Calculated properties

Crystal, Theory, Remark, log10 of the permeation rate per pore in s⁻¹ from the gas at 1 bar and 25 °C, log10 of the permeation rate per pore in s⁻¹ from the gas at 1 bar and 400 °C
single HF molecule on freestanding graphene with a pore formed by removing one six-carbon ring and capping each of the 6 edge atoms with one H, transition-state theory on rev-vdW-DF2 on r2SCAN+rVV10 geometries, "not checked against measurements; rough, by a factor of ten or more; no tunnelling", -8.2, -0.6